First-principles data

| crystal | space group | method | V/N [A^3/atom] |
|---|---|---|---|
| BaMg2S3 | P-3m1 | PBEsol+D3(BJ) | 21 |